L10 AgSbTe₂, (113) surface | r2SCAN+rVV10 | surface formation energy: 0.43 J m⁻²
Ag3Zn2TaO6 in C2/m, (100) surface | DFT-r2SCAN | surface formation energy: 0.79 J m⁻²
KHf4Nb2N9 in P2/m, (100) surface | DFT-r2SCAN | surface formation energy: 1.13 J m⁻²
hexagonal Ca₂CuSi₃ in #191, (202̄1) surface | DFT-r2SCAN | surface formation energy: 1.05 J m⁻²
monoclinic Ag₂₃RhSnSb₇O₃₂ in #5, (110) surface | DFT-r2SCAN | surface formation energy: 0.64 J m⁻²
tetragonal BeCdSn₂P₄ in #82, (114) surface | DFT-r2SCAN (remark: may be polar) | surface formation energy: 0.83 J m⁻²
α-MoO3 in Pnma, (100) surface | r2SCAN+U | surface formation energy: 0.29 J m⁻²
orthorhombic WCoP in #62, (210) surface, without spin polarization | DFT-r2SCAN | surface formation energy: 2.02 J m⁻²
triclinic Na₂Cu(SO₄)₂ in #2, (001) surface | r2SCAN+U+rVV10 | surface formation energy: 0.28 J m⁻²
orthorhombic Pd₂GaSn₃ in #54, (101) surface | DFT-r2SCAN | surface formation energy: 0.69 J m⁻²
rhombohedral Rb₄Sc₁₄Se₁₄S₇ in #146, (0001) surface | DFT-r2SCAN | surface formation energy: 0.33 J m⁻²
ZnGa3ON3 in P1, (100) surface | DFT-r2SCAN | surface formation energy: 1.65 J m⁻²
chalcopyrite-type LiPN₂, (111) surface | r2SCAN+rVV10 (remark: may be polar) | surface formation energy: 2.64 J m⁻²
ScNb2AlB4 in P63/mmc, (10-16) surface | DFT-r2SCAN | surface formation energy: 2.77 J m⁻²
trigonal ZnBe₃Te₄ in #156, (112̄0) surface | r2SCAN+rVV10 | surface formation energy: 0.43 J m⁻²
monoclinic LiCa₇Cu₈O₁₆ in #8, (100) surface | DFT-r2SCAN | surface formation energy: 1.14 J m⁻²
triclinic Na₈Al₆HSi₆O₂₆F in #1, (11̄0) surface | DFT-r2SCAN | surface formation energy: 1.08 J m⁻²
orthorhombic ZrCuSi in #62, (102) surface | DFT-r2SCAN | surface formation energy: 2.04 J m⁻²
hexagonal Y₅Sn₃ in #193, (101̄0) surface | DFT-r2SCAN | surface formation energy: 1.18 J m⁻²
cubic PbO in #204, (321) surface | DFT-r2SCAN | surface formation energy: 0.28 J m⁻²
rhombohedral PrSmAl₂O₆ in #155, (101̄4) surface | DFT-r2SCAN | surface formation energy: 1.55 J m⁻²
chalcopyrite-type ZnSnP₂, (102) surface | r2SCAN+rVV10 | surface formation energy: 1.01 J m⁻²
tetragonal SnO in #130, (001) surface | r2SCAN+rVV10 | surface formation energy: 0.10 J m⁻²
orthorhombic La₂Ni₂Ga in #71, (010) surface, without spin polarization | DFT-r2SCAN | surface formation energy: 0.96 J m⁻²